Calculated properties

compound  symmetry  functional  remark  result
orthorhombic CaPtAl  Pbcm  MACE-MPA-0 (machine-learned potential)  -  G_H 30.88 GPa; E_VRH 80.37 GPa; Poisson's ratio (Hill) 0.301; polycrystalline longitudinal sound velocity 3.974 km/s; aggregate shear-wave velocity V_S 2.119 km/s; θ_D^el 255.1 K
hexagonal Ti6AuAs2  P-62m  PET-MAD-S 1.6 (machine-learned potential)  -  G_H 69.71 GPa; E_VRH 179.7 GPa; elastic stiffness c11 240.6 GPa; elastic stiffness c12 100.5 GPa; elastic stiffness c13 103.8 GPa; elastic stiffness c33 188.1 GPa
PbSnSTe  P21/m  PBEsol  -  G_H 28.37 GPa; E_VRH 71.43 GPa; Poisson's ratio (Hill) 0.259; polycrystalline longitudinal sound velocity 3.495 km/s; aggregate shear-wave velocity V_S 1.993 km/s; θ_D^el 216.6 K
tetragonal Hf3TaMn4  P4/mmm  r2SCAN  doubtful  G_H 74.52 GPa; E_VRH 155.1 GPa; elastic stiffness c11 184.7 GPa; elastic stiffness c12 -4.60 GPa; elastic stiffness c13 -4.85 GPa; elastic stiffness c33 165.9 GPa
Rh2As2TeSe  P21  r2SCAN  -  G_H 85.96 GPa; E_VRH 212.5 GPa; ΔE_mix vs. P213 RhAsTe and P213 RhAsSe 24.30 meV per atom; Poisson's ratio (Hill) 0.236; polycrystalline longitudinal sound velocity 5.492 km/s; aggregate shear-wave velocity V_S 3.228 km/s
Cs4BeP2  R-3m  HSE06  -  G_H 6.68 GPa; E_VRH 17.40 GPa; elastic stiffness c11 24.60 GPa; elastic stiffness c12 11.97 GPa; elastic stiffness c13 6.06 GPa; elastic stiffness c33 34.27 GPa
tetragonal RbNaSe  P4/nmm  PET-OMAD-S (machine-learned potential)  -  G_H 11.09 GPa; E_VRH 28.14 GPa; elastic stiffness c11 37.60 GPa; elastic stiffness c12 6.64 GPa; elastic stiffness c13 15.78 GPa; elastic stiffness c33 31.06 GPa
Sc4Au2CuGa  R-3m  PET-OMat-S (machine-learned potential)  -  G_H 35.71 GPa; E_VRH 94.89 GPa; elastic stiffness c11 148.7 GPa; elastic stiffness c12 69.76 GPa; elastic stiffness c13 59.36 GPa; elastic stiffness c33 156.1 GPa
orthorhombic PNF2  Cmc2_1  rVV10  -  G_H 8.10 GPa; E_VRH 21.02 GPa; Poisson's ratio (Hill) 0.297
cubic TiIrCo4  F-43m  MACE-MPA-0 (machine-learned potential)  -  G_H 89.97 GPa; E_VRH 236.0 GPa; elastic stiffness c11 325.7 GPa; elastic stiffness c12 150.5 GPa; elastic stiffness c44 91.58 GPa; Poisson's ratio (Hill) 0.312
Ag12InAu3  Im-3m  PET-OMat-S (machine-learned potential)  -  G_H 21.76 GPa; E_VRH 60.75 GPa; maximum zone-centre phonon frequency ω_max of the modelled cell 152.4 cm^-1; ΔE_mix vs. Pm-3m Ag3In and Pm-3m Ag3Au -8.407 meV per atom; Poisson's ratio (Hill) 0.396; polycrystalline longitudinal sound velocity 3.320 km/s
trigonal IrCoCu2Al6  P3m1  SevenNet-l3i5 (machine-learned potential)  -  G_H 43.03 GPa; E_VRH 115.9 GPa; elastic stiffness c11 180.4 GPa; elastic stiffness c12 103.1 GPa; elastic stiffness c13 84.16 GPa; elastic stiffness c33 236.3 GPa